Simulation summary

[r²SCAN] phi-AgIn₂: lattice parameter a = 6.903 angstrom, c-axis length = 5.642 angstrom [measured: a = 6.869, c = 5.604 Å (tetragonal)]
[LDA] polar orthorhombic (Pca21) HfO2 with Yb on 6.25% of the cation sites and compensating vacancies on 1.56% of the O sites, stress-free, one quasi-random Hf30Yb2O63 cell (remark: not checked against measurements): lattice parameter a = 5.190 angstrom, lattice parameter b = 4.989 angstrom, unit-cell parameter c = 5.022 angstrom
[r2SCAN+rVV10] Pca2₁ HfO₂ with 3.12% Mg on cation sites, compensated by vacancies on 1.56% of O sites, stress-free, one quasi-random Hf31MgO63 cell (remark: not checked against measurements): lattice parameter a = 5.223 angstrom, lattice parameter b = 5.015 angstrom, unit-cell parameter c = 5.055 angstrom
[PBEsol] Zr-alloyed anatase TiO₂ with 1 Zr on the Ti sublattice per 8 formula units, (001) film at -2% biaxial strain, space group P2, the ideal anatase cell's axes a ≤ b (remark: not checked against measurements; its symmetry isn't settled): lattice parameter a = 3.720 angstrom, b = 3.720 angstrom, c-axis length = 10.031 angstrom, V_f.u. = 34.70 Å^3, largest cell-angle deviation Δθ_max from 90° = 0.1 deg
[r2SCAN+rVV10] BaZrO₃ perovskite, (111) film at 0% biaxial strain, space group C2/m, pseudocubic axes a ≤ b ≤ c (remark: not checked against measurements; its symmetry isn't settled): lattice parameter a = 4.193 angstrom, b = 4.193 angstrom, c-axis length = 4.196 angstrom, V_f.u. = 73.77 Å^3, mean angle subtended at a shared anion by adjacent octahedral cations = 176.2 deg
[PBEsol] w-Al₀.₇₅Sc₀.₂₅N:La with La at 16.7% of cation sites, (0001) film at -1% biaxial strain, one quasi-random Al28Sc12La8N48 cell (remark: not checked against measurements): lattice parameter a = 3.334 angstrom, unit-cell parameter c = 5.241 angstrom
[LDA] calcium and hafnium co-doped AlN, rocksalt phase, at 4.17% and 4.17% of the cation sites, respectively, stress-free, one quasi-random Al44Ca2Hf2N48 cell (remark: not checked against measurements): lattice parameter a = 4.079 angstrom
[r²SCAN] Pca2₁ Hf₀.₅Zr₀.₅O₂ with 12.5% Y on cation sites, compensated by vacancies on 3.12% of O sites, (001) film at -2% biaxial strain, one quasi-random Hf14Zr14Y4O62 cell (remark: not checked against measurements): lattice parameter a = 5.167 angstrom, lattice parameter b = 4.988 angstrom, unit-cell parameter c = 5.208 angstrom
[RPBE] 211 MAX phase Nb₂AlC: lattice parameter a = 3.1332 angstrom, c-axis length = 14.0177 angstrom [measured: a = 3.1, c = 13.8 Å (MAX phase)]
[r²SCAN] Pt₃Ga [#140] (remark: the lattice has imaginary phonons at 295 K in one or more functionals): lattice parameter a = 5.496 angstrom, c-axis length = 7.933 angstrom [measured: a = 5.492, c = 7.81 Å (γ1', SiU3 type)]
[r²SCAN] TlCu₆S₄ [#139]: lattice parameter a = 3.891 angstrom, c-axis length = 24.220 angstrom [measured: a = 3.946, c = 24.23 Å (powder diffraction)]
[PBEsol] perovskite-type SrTiO₃ in which hafnium replaces 1 of the titanium atoms in 8 formula units, stress-free, space group R3, pseudocubic axes a ≤ b ≤ c (remark: not checked against measurements): lattice parameter a = 3.920 angstrom, b = 3.920 angstrom, c-axis length = 3.920 angstrom, V_f.u. = 60.23 Å^3, mean angle subtended at a shared anion by adjacent octahedral cations = 166.9 deg, largest cell-angle deviation Δθ_max from 90° = 0.1 deg
[r2SCAN+rVV10] rock-salt phase of Al₀.₆₇Sc₀.₃₃N containing 12.5 at.% Be (cation basis) with a compensating N-site vacancy fraction of 4.17%, stress-free, one quasi-random Al26Sc16Be6N46 cell (remark: not checked against measurements): lattice parameter a = 4.227 angstrom
[LDA] perovskite-type CaTiO₃ in which yttrium replaces 3 of the calcium atoms and aluminum replaces 3 of the titanium atoms in 8 formula units, one quasi-random cell, stress-free, space group P1, pseudocubic axes a ≤ b ≤ c (remark: not checked against measurements): lattice parameter a = 3.716 angstrom, b = 3.731 angstrom, c-axis length = 3.745 angstrom, V_f.u. = 51.91 Å^3
[r2SCAN+rVV10] anatase polymorph of TiO₂, (112) film at 0% biaxial strain, space group I41/amd, the ideal anatase cell's axes a ≤ b (remark: not checked against measurements): lattice parameter a = 3.775 angstrom, b = 3.775 angstrom, c-axis length = 9.529 angstrom, V_f.u. = 33.94 Å^3
[RPBE] CaRh2Ge2 [I4/mmm]: lattice parameter a = 4.2128 angstrom, c-axis length = 10.5788 angstrom
[r²SCAN] wurtzite-type GaN containing Zr at 12.5% of cation sites and charge-balancing cation vacancies at 4.17% of cation sites, stress-free, one quasi-random Ga40Zr6N48 cell (remark: not checked against measurements): lattice parameter a = 3.249 angstrom, unit-cell parameter c = 5.176 angstrom
[r²SCAN] wurtzite ZnO with Mg on 50% of the cation sites, (0001) film at -2% biaxial strain, one quasi-random Zn24Mg24O48 cell (remark: not checked against measurements): lattice parameter a = 3.189 angstrom, unit-cell parameter c = 5.257 angstrom
[LDA] layered hexagonal (held flat) AlN with Ca on 18.8% of the cation sites and compensating vacancies on 6.25% of the N sites, stress-free, one quasi-random Al39Ca9N45 cell (remark: not checked against measurements): lattice parameter a = 3.364 angstrom, unit-cell parameter c = 4.325 angstrom
[r2SCAN+rVV10] perovskite-type SrTiO₃ in which zirconium replaces 2 of the titanium atoms in 8 formula units, one quasi-random cell, stress-free, space group Cc, pseudocubic axes a ≤ b ≤ c (remark: not checked against measurements): lattice parameter a = 3.950 angstrom, b = 3.950 angstrom, c-axis length = 3.965 angstrom, V_f.u. = 61.88 Å^3, mean angle subtended at a shared anion by adjacent octahedral cations = 166.0 deg, largest cell-angle deviation Δθ_max from 90° = 0.2 deg
[LDA] layered hexagonal (held flat) AlN with Zn on 8.33% of the cation sites and Si on 8.33% of the cation sites, clamped to the wurtzite phase's (0001) plane at -2% biaxial strain, one quasi-random Al40Zn4Si4N48 cell (remark: not checked against measurements): lattice parameter a = 3.022 angstrom, unit-cell parameter c = 4.570 angstrom
[LDA] Pca2₁ Hf₀.₅Zr₀.₅O₂ with 9.38% Zn on cation sites, compensated by vacancies on 4.69% of O sites, stress-free, one quasi-random Zr15Hf14Zn3O61 cell (remark: not checked against measurements): lattice parameter a = 5.152 angstrom, lattice parameter b = 4.998 angstrom, unit-cell parameter c = 5.025 angstrom
[PBEsol] (Zn, Zr) co-doped layered hexagonal AlN with 25% Zn and 25% Zr on the cation sites, layers held flat, stress-free, one quasi-random Al24Zn12Zr12N48 cell (remark: not checked against measurements): lattice parameter a = 3.455 angstrom, unit-cell parameter c = 4.409 angstrom
[PBEsol] w-GaN:Sc with Sc at 33.3% of cation sites, (0001) film at +2% biaxial strain, one quasi-random Ga32Sc16N48 cell (remark: not checked against measurements): lattice parameter a = 3.365 angstrom, unit-cell parameter c = 5.073 angstrom
[r2SCAN+rVV10] AlN, layered hexagonal, buckling suppressed by constraint, Sc dopant on 41.7% of cation sites, stress-free, one quasi-random Al28Sc20N48 cell: lattice parameter a = 3.465 angstrom, unit-cell parameter c = 4.309 angstrom
[r2SCAN+rVV10] w-Al₀.₈₃Sc₀.₁₇N:Gd with Gd at 12.5% of cation sites, stress-free, one quasi-random Al34Sc8Gd6N48 cell (remark: not checked against measurements): lattice parameter a = 3.282 angstrom, unit-cell parameter c = 5.070 angstrom
[r²SCAN] wurtzite Al0.75Sc0.25N with Si on 6.25% of the cation sites and compensating vacancies on 2.08% of the cation sites, (0001) film at -2% biaxial strain, one quasi-random Al32Sc12Si3N48 cell (remark: not checked against measurements): lattice parameter a = 3.151 angstrom, unit-cell parameter c = 5.096 angstrom
[r²SCAN] NbIr [#51], axes b < c < a: lattice parameter a = 13.752 angstrom, b = 2.858 angstrom, c-axis length = 4.845 angstrom
[PBEsol] B2 OsSi: lattice parameter a = 2.9343 angstrom [measured: a = 2.963 Å (CsCl type)]